Computed values

PBEsol gives TaRu3 (space group Pm-3m) a ρ of 14.04 g/cc, an average nearest-neighbour interatomic distance of 2.726 Å, a unit-cell edge length a of 3.855 Å and a mean distance d_avg of the 12 nearest atoms from the Ta site of 2.726 Å.
r²SCAN+D3(BJ) gives HfZrTi2S8 (space group P2/m) a ρ of 4.144 g/cc, an average nearest-neighbour interatomic distance of 2.482 Å, a unit-cell edge length a of 6.122 Å, a b-axis lattice constant of 3.535 Å, a cell parameter along the c axis of 11.52 Å and a lattice angle β of the conventional cell of 90.01 °.